First-principles data

PBEsol on r2SCAN+rVV10 geometries gives a vacuum-separated Hf0.5Zr0.5O2 (011) slab containing 8 cation planes and constructed from the nonpolar orthorhombic structure (space group Pbcn) (2 H2O adsorbed on each side of the slab per 38 Å² cell, Hf and Zr on alternating planes, indexed to a 4.9 × 5.7 × 5.2 Å bulk cell) (remark: the same calculation in r2SCAN+rVV10 missed its lab check; it may have no barrier to the lower form; only metastable) a specific surface energy (mean of both faces, relative to the crystal and free H2O at 0 K) of 0.3 J/m2 and a total-energy change on adsorption per H2O added to the pristine slab (negative if stabilizing) of -1.525 eV.
LDA on r2SCAN+rVV10 geometries predicts that a self-standing CeO2(110) film of 8 cationic layers derived from the bulk Fm-3m fluorite structure (clean film held at +2% biaxial lattice strain) (remark: not checked against measurements) has a specific surface energy (mean of both faces, relative to the equally strained crystal) of 1.3 J/m2, an energy relative to the bulk cubic (fluorite, Fm-3m) phase without strain of 513.4 meV per cation, an energy of the equally strained crystal that it was cut from relative to the bulk cubic (fluorite, Fm-3m) phase without strain of 61.6 meV per cation and a size of the vacuum-level shift from one face to the other of 0.00 eV.
LDA on rescaled PBEsol geometries gives a (3 3 1) slab of cubic cobalt metal (Fm-3m, #225) (miscut from (111), without reconstruction) (remark: not checked against measurements) a specific surface energy of 3.1 J/m2. When Co (Fm-3m) is measured, the mean surface energy is 2.282 J/m² (high temperature, near melting point).